Simulation summary

Formula & Space group & Functional & Magnetic moment [μB per atom] \\
\hline
LaMg$_2$O$_6$Ru & R$\bar{3}$ & r²SCAN+rVV10 & 0.0 \\